1. (100)-oriented FeRu$_{3}$Sc$_{4}$ surface [I4/mmm, No. 139], thickness t = 11.2 Å: HSE06 (remark: doubtful: it includes the strain energy of another functional's geometry) surface energy 1.92 J/m2
2. Sc$_{2}$LaNO$_{2}$ [P-3m1, No. 164], point defect C$_{\mathrm{i}}^{0}$, calculated in a cell of 54 atoms: HSE06 density of states within about 0.4 eV of the Fermi level 0.154 states/eV per atom
3. MgLaPd2Zn [I-4m2], (100) surface, 4.0 Å film: r2SCAN+SOC (remark: doubtful: it includes the strain energy of another functional's geometry) surface energy 1.08 J/m2
4. 2H-TaS$_{2}$, point defect O$_{\mathrm{S}}$, 1 in every 16 substituted: r²SCAN (remark: doubtful: it includes the strain energy of another functional's geometry) substitution energy -1.82 eV
5. antiperovskite AlLa$_{3}$N [Pm-3m, No. 221]: r²SCAN density of states within about 0.4 eV of the Fermi level 0.519 states/eV per atom
6. In3GaAs3Sb [R3m], Fe substituting for Ga, 1 in 4: PET-OMat-S (machine-learned potential) substitution energy 1.79 eV
7. PdCsTe [C2/m, No. 12], point defect V$_{\mathrm{Cs}}^{0}$, pure-element reservoirs, 36-atom supercell: HSE06 (remark: doubtful: it includes the strain energy of another functional's geometry) formation energy 2.12 eV
8. Ga3AlAs2Sb2 [Pm], neutral Al-on-Sb antisite (next to 4 Ga), 32-atom cell, from the pure elements: r²SCAN formation energy 1.70 eV